DFT results

formula, symmetry, method, net magnetic moment [μB/atom]
cubic Hf4Ir7Si6, #229, GGA-PBE, 0.00
monoclinic CoFe3V2O10, #5, r2SCAN+U, 0.00
SrSi2O5, Pmn21, r²SCAN, 0.00
L21 Cu2TiAl, -, r²SCAN, 0.00